[VCl$_2$(H$_2$O)$_4$]⁺(aq), octahedral, triplet by ωB97M-V/SMD//B3LYP-D4 with no outer waters => lowest V–Cl bond order (Wiberg) 0.58, largest WBI among the V–Cl bonds 0.59, lowest V–OH2 Wiberg bond index 0.34, highest Wiberg bond index (WBI) between V and a coordinated water molecule 0.37